HfSnO4 in P21/c was studied in SevenNet-l3i5 (machine-learned potential), where its volume equals 12.7 Å³ per atom.